Formula, System, Method, Remark, Result
Ba/Nb co-doped tetragonal ZrO2 (P42/nmc) with 3.12% Ba and 6.25% Nb on the cation sites, "fully relaxed, single Zr29Nb2BaO64 SQS", r2SCAN+rVV10, "the tetragonal cell is distorted, and is tetragonal only on average", mean atomic charge of Nb from Bader analysis 2.84 e; mean atomic charge of Zr from Bader analysis 2.70 e; mean atomic charge of Ba from Bader analysis 1.54 e; mean atomic charge of O from Bader analysis -1.33 e
tetragonal P42/nmc HfO2 co-doped with Nb on 12.5% of cation sites and N on 6.25% of anion sites, "fully relaxed, single Hf28Nb4O60N4 SQS", r2SCAN+rVV10, -, mean atomic charge of Nb from Bader analysis 2.72 e; mean atomic charge of Hf from Bader analysis 2.73 e; mean atomic charge of O from Bader analysis -1.35 e; mean atomic charge of N from Bader analysis -1.57 e